Task: estimate the DFT-PBEsol result for ReRu2Sb (space group Fm-3m) (at the lattice parameters of MnRu2Sb).
Answer: largest spin moment on one atom 0.903 μB

Task: estimate the MACE-MPA-0 (machine-learned potential) result for Ta3WC3 (space group R3m).
Answer: shear modulus (Hill average) 56.56 GPa, Young's modulus (Hill average) 159.6 GPa, elastic constant C11 508.5 GPa, elastic constant C12 207.7 GPa, elastic constant C13 206.2 GPa and elastic constant C33 425.4 GPa